transition-state theory on HSE06-D3(BJ)//r²SCAN+rVV10 run on amorphous HfO2 with 6.7 OH per nm², reaction HfCl4 → HfCl3* + Cl* at a full inhibitor layer of 1,2,4-triazole (bound by triazole + OH* → C2H2N3* + H2O; 4.2 per nm²), 1.19 nm² cell, gas at 10 Pa (remark: not checked against measurements; one patch of a glass that a learned potential made; the product can fall back, so it assumes a further step that takes 1 s; with estimated vibrations) finished: log10 of the net rate per site in s⁻¹ at 150 °C, ignoring competing reactions = -15.7, log10 of the net rate per site in s⁻¹ at 250 °C, ignoring competing reactions = -12.4, log10 of the net rate per site in s⁻¹ at 350 °C, ignoring competing reactions = -12.0
transition-state theory on r²SCAN+rVV10 run on amorphous SiO2 with 4.1 OH per nm² after the reaction O-H* + CoCp(CO)2 → O-Co(CO)2* + CpH, reaction Co(CO)2* + H2 → CoH(CO)2* + H* (with that H on an atom that held the fragment), 1.45 nm² cell, gas at 10 Pa (remark: not checked against measurements; a higher saddle may lie on the way; a lower path may exist; one patch of a glass that a learned potential made; other bonds change too; the precursor's own reaction is doubtful; the product can fall back, so it assumes a further step that takes 1 s; the slab has a lower form; with estimated vibrations) finished: log10 of the net rate per site in s⁻¹ at 150 °C, ignoring competing reactions = -13.3, log10 of the net rate per site in s⁻¹ at 250 °C, ignoring competing reactions = -12.7, log10 of the net rate per site in s⁻¹ at 350 °C, ignoring competing reactions = -12.3, log10 of the net rate per site in s⁻¹ at 450 °C, ignoring competing reactions = -12.0